r²SCAN+rVV10 run on vitreous As2Se3, reaction As-Se + HCl → As-Cl + H-Se of one molecule with one As-Se bond, transition state for one 2.42 Å As–Se bond chosen for a low TS energy, attacked As bonded to 3 Se, leaving Se bonded to 2 As with a bond angle of 105° (remark: a learned potential made the glass; the attacked bond doesn't fully break) finished: imaginary frequency ν‡ with the rest of the glass network frozen = 134 1/cm, distance between the attacked As and the leaving Se = 2.63 Å, interatomic distance from the attacked As center to the Cl of the reacting molecule = 3.05 Å, interatomic distance between the reacting molecule's Cl and the migrating H = 2.10 Å, distance of the transferred hydrogen atom from the leaving selenium atom = 1.53 Å